Simulation summary

DFT (r2SCAN) gives an In atom (bonded to 6 O; 3.62 Å from the defect) at interstitial H (charge -1; as H on metal; nearest metals In at 1.7 Å, Zn at 1.8 Å, In at 2.1 Å, In at 3.3 Å and In at 3.4 Å) in amorphous InZnO_x (In/Zn = 2/1) (remark: not checked against measurements; a learned potential made the glass; usually not the lowest form at this charge; without the cell's charged background, about 0.2 eV higher per unit of positive charge; with the core hole its sign may differ) an initial-state indium 1s core-electron binding energy minus its mean value in the film without defects of -0.40 eV and an initial-state indium 1s core-electron binding energy minus that of the same atom without the defect of -0.15 eV.
DFT (r2SCAN) predicts that an In atom (with a share of the trapped electrons; neighbours O at 2.06, 2.10, 2.24 and 2.32 Å; nearest metal In at 2.66 Å; 5.21 Å from the defect) at interstitial H (charge -1; as a hydroxyl; nearest metals In at 2.5 Å, In at 2.5 Å, In at 2.8 Å, In at 3.0 Å and In at 3.3 Å) in amorphous InGaO_x (In/Ga = 3/1) (remark: not checked against measurements; a learned potential made the glass; it may ionize in a larger cell; metals trap two of the electrons, and in HSE06 such forms are almost never as stable as charge +1; includes a lasting rearrangement of the glass; without the cell's charged background, about 0.2 eV higher per unit of positive charge; with the core hole its sign may differ) has an initial-state indium 1s core-electron binding energy minus its mean value in the film without defects of 0.15 eV and an initial-state indium 1s core-electron binding energy minus that of the same atom without the defect of -0.15 eV.